Simulation summary

Q: What does r2SCAN give for LiMoS2 (P-1)?
A: The bulk modulus is 87 GPa.

Q: What does r2SCAN+U give for Co3O3(PO4) (R3m)?
A: The bulk modulus is 159 GPa.

Task: estimate the r2SCAN result for CaCuAs2O7 (P21/c).
Answer: bulk modulus 82 GPa

Task: estimate the r2SCAN result for ScZrGa6 (P4/mmm).
Answer: bulk modulus 94 GPa